Computed values

r²SCAN predicts that BaAu2InSn (110) [No. 129] (9.8 Å film) has a ⟨dNN⟩ of 2.894 angstrom, a film thickness t from the outermost nuclear positions of 8.113 angstrom and a minimum interatomic distance of 2.722 angstrom. HSE06+D3 gives an isolated sheet of ordered In0.5Ga0.5Se [No. 44] (2 layers) a ⟨dNN⟩ of 2.505 angstrom, a z_max − z_min of the atomic positions of 13.61 angstrom and an average interlayer distance d of 8.445 angstrom. GGA-PBEsol gives the (100) surface of Ni3In [I4/mmm] (3.8 Å film) a ⟨dNN⟩ of 2.430 angstrom, a film thickness t from the outermost nuclear positions of 2.705 angstrom and a minimum interatomic distance of 2.370 angstrom. GGA-PBEsol gives a (11-20) thin film of KCuTe (about 11 Å thick (on the ordered crystal's own axes), with Na for the outermost K) a ⟨dNN⟩ of 2.713 angstrom, a z_max − z_min of the atomic positions of 9.120 angstrom and a distance from a substituent to the closest unsubstituted atom of the slab of 3.169 angstrom.